DFT results

HSE06 on r2SCAN+rVV10 geometries run on freestanding (011)-oriented Hf₀.₅Zr₀.₅O₂ thin film 8 cation layers thick, cut from the ferroelectric orthorhombic Pca2_1 phase, polar axis c, Hf and Zr in alternate planes, at +3% biaxial strain, bare, faces named by its polarization as cut (remark: not checked against measurements; the film left that phase as it relaxed, and what it became depends on the search; the k-mesh can miss a band edge) finished: ionisation energy (polarization's positive face) = 7.00 eV, ionisation energy (polarization's negative face) = 7.01 eV, electron affinity (polarization's positive face) = 1.62 eV, electron affinity (polarization's negative face) = 1.62 eV, calculated band gap (counting any surface states) = 5.4 eV
one-shot HSE06 on r2SCAN+rVV10 orbitals and geometries run on unsupported 6-cation-layer HfO₂ (010) slab cleaved from the monoclinic P21/c phase, with 2 HF taken up on each face per 26 Å² cell (remark: this method missed its lab check; sensitive to the arrangement of H; the k-mesh can miss a band edge) finished: ionisation energy (from the bulk band edge, mean of both faces) = 8.29 eV